With r²SCAN+rVV10, we obtain for NH2 adsorbed on H-terminated Ge(110), with one H on each top Ge atom (molecular adsorption, coverage 0.74 nm⁻²) (remark: at best metastable, as a reacted form is lower in r2SCAN+rVV10; a bond of the surface opens) a shortest adsorbate–surface N–Ge distance of 1.86 angstrom and a largest-magnitude change in N-H bond length on adsorption (signed) of -0.013 angstrom.